{"compound": "In4GaSb5", "space_group": "Imm2", "method": "MACE-MPA-0 (machine-learned potential)", "remark": "without LO-TO splitting", "maximum zone-center phonon frequency (no LO-TO splitting) [1/cm]": 192}
{"compound": "B3N2P", "space_group": "P3m1", "method": "DFT-PBEsol", "remark": "without LO-TO splitting", "maximum zone-center phonon frequency (no LO-TO splitting) [1/cm]": 1051}
{"compound": "Fe2CoNi", "space_group": "Pmma", "method": "MACE-MPA-0 (machine-learned potential)", "remark": "without LO-TO splitting", "maximum zone-center phonon frequency (no LO-TO splitting) [1/cm]": 229}
{"compound": "In3Ga2P2As3", "space_group": "R3m", "method": "DFT-PBEsol", "remark": "without LO-TO splitting", "maximum zone-center phonon frequency (no LO-TO splitting) [1/cm]": 349}
{"compound": "WGeSi", "space_group": "I4mm", "method": "MACE-MPA-0 (machine-learned potential)", "remark": "without LO-TO splitting", "maximum zone-center phonon frequency (no LO-TO splitting) [1/cm]": 302}
{"compound": "Pd2TeSe3", "space_group": "P21", "method": "DFT-PBE", "remark": "without LO-TO splitting", "maximum zone-center phonon frequency (no LO-TO splitting) [1/cm]": 246}
{"compound": "Fe2Ni3", "space_group": "C2/m", "method": "MACE-MPA-0 (machine-learned potential)", "remark": "without LO-TO splitting", "maximum zone-center phonon frequency (no LO-TO splitting) [1/cm]": 249}
{"compound": "W2Se3Te", "space_group": "P21/m", "method": "PET-MAD-S 1.6+D3(BJ) (machine-learned potential)", "remark": "without LO-TO splitting", "maximum zone-center phonon frequency (no LO-TO splitting) [1/cm]": 296}
{"compound": "Cu3In2AlO6", "space_group": "C2/m", "method": "MACE-MPA-0 (machine-learned potential)", "remark": "without LO-TO splitting", "maximum zone-center phonon frequency (no LO-TO splitting) [1/cm]": 635}
{"compound": "CoCu", "space_group": "P63/mmc", "method": "MEAM (force field)", "remark": "without LO-TO splitting", "maximum zone-center phonon frequency (no LO-TO splitting) [1/cm]": 229}
{"compound": "Au2WS4", "space_group": "P-42m", "method": "MACE-MPA-0+D3(BJ) (machine-learned potential)", "remark": "without LO-TO splitting", "maximum zone-center phonon frequency (no LO-TO splitting) [1/cm]": 377}
{"compound": "HfZrS3Se", "space_group": "Pm", "method": "PBE+D3(BJ)", "remark": "without LO-TO splitting", "maximum zone-center phonon frequency (no LO-TO splitting) [1/cm]": 317}